{"compound": "In-Ga-Zn oxide (amorphous, 4:2:3 metal atomic ratio)", "system": "Ga atom (bonded to 4 O at 1.83 to 1.90 Å) (the higher in coupling of 2 such), defect-free, melt-quenched sample 3", "method": "r2SCAN with semicore states", "remark": "such values missed their lab check; a learned potential made the glass; the sign means little, as η is near 1", "⁷¹Ga quadrupolar coupling constant C_Q [MHz]": 18.6}
{"compound": "Si4O5N2 on Si(001)", "system": "Si dangling bond (backed by three Si, a model of the Pb1 centre) near the interface, 1.0 Å into the Si from interface 2, total charge 0, reaction: Si-H + H2O → Si-OH + H2", "method": "HSE06 hybrid DFT", "remark": "one path at one site in one model; the bonds that change differ from those named; not checked against measurements", "relative energy of the initial configuration (zero: neutral passivated defect alone + gaseous H2O) [eV]": -0.08, "E(TS) w.r.t. isolated passivated site (q = 0) + gas-phase H2O [eV]": 1.88}
{"compound": "the reaction CNH2* → NH2* + C* on Ni-terminated δ-Ni2Si(100) (axes b < a < c)", "method": "RPBE//rev-vdW-DF2", "remark": "the surface itself rearranges", "energy barrier for the surface reaction from the adsorbed initial state [eV]": 1.36}
{"compound": "amorphous Al2O3 surface with an OH density of 7.2 nm⁻²", "system": "reaction aniline → NHPh* + H* (by N-H scission), supercell area of 1.11 nm²", "method": "HSE06-D3(BJ)//r2SCAN+rVV10", "remark": "not checked against measurements; one patch of a glass that a learned potential made; other bonds change too; the slab has a lower form", "reaction energy from the separated reactants to the adsorbed products [eV]": -0.76}
{"compound": "the gas-phase ion-pair formation e⁻ + AlMe2(O2CH) → AlMe(O2CH)⁺ + CH3⁻ + e⁻", "method": "r2SCAN-D4//ωB97X-D3(BJ)", "remark": "not checked against measurements", "0 K thermochemical threshold energy [eV]": 10.00}
{"compound": "gaseous P(OMe)", "system": "name: methoxophosphorus", "method": "B2GP-PLYP-D3(BJ)//ωB97X-D3(BJ)", "remark": "the singlet is spin-contaminated, so the true gap is probably about twice this", "singlet–triplet splitting ΔEST (singlet minus triplet, no ZPE) [eV]": 0.29}
{"compound": "Nb on Pt(111) in pseudomorphic registry", "method": "r2SCAN+rVV10", "min(ε1, ε2) of the film vs its own bcc (110), tensile positive [%]": -15.7, "higher principal in-plane strain of the film from lattice mismatch, relative to its own bcc (110) (tensile > 0) [%]": 3.2, "misfit strain εm, fcc (111) reference at equal volume per atom (tensile positive) [%]": -5.4}
{"compound": "amorphous In-Ga-Zn oxide (In:Ga:Zn = 1:1:4)", "system": "In atom (neighbours O at 2.04, 2.14, 2.15, 2.18 and 2.19 Å; nearest metal Zn at 3.13 Å), defect-free, quenched sample 3", "method": "r2SCAN meta-GGA", "remark": "not checked against measurements; a learned potential made the glass", "initial-state In 1s core-level binding energy shift relative to the In average in the defect-free film [eV]": -0.28}